Simulation summary

| crystal | case | functional | remark | result |
|---|---|---|---|---|
| β-Si3N4(0001) with 6.0 NH2 and 6.0 NH per nm² | band of the C-C stretch of CH bonded to two C (mixed with the bend of CH bonded to two C; the 2nd highest in wavenumber of 3 such; one mode per cell) at the reacting site after the step N-H* + SiPh(OMe)3 → N-SiPh(OMe)2* + MeOH, 1.5 nm² cell | r2SCAN+rVV10 | the product may have lower forms | average bond length for the stretching mode 1.399 angstrom; bond-parallel Cartesian force constant k_∥ between the two bonded atoms 30.8 eV/Å²; relative weight of the specified vibration in the band 65 % |
| Ir(111) (clean) | band of the symmetric Ir-O stretch of OH bonded to two Ir (one mode per cell) at the reacting site before the step OH* → O* + H* (earlier: OH is adsorbed alone), 1.0 nm² cell | r2SCAN+rVV10 | - | average bond length for the stretching mode 2.142 angstrom; bond-parallel Cartesian force constant k_∥ between the two bonded atoms 4.9 eV/Å² |